Crystal & Symmetry & System & Functional & Result \\
\hline
Hg3SeTe2 & I-4m2 & (100) face, t_film = 9.1 Å & PBEsol+D3 & ionization energy 4.90 eV \\
orthorhombic PdGe & - & - & r²SCAN & density of states within about 0.2 eV of the Fermi level 0.248 states/eV per atom \\
TaMo3ReS10 & - & two-dimensional crystal & PBEsol & electron affinity 4.59 eV \\
SrCa2Au & P4mm & (110) face, t_film = 5.3 Å & HSE06 & work function 2.61 eV \\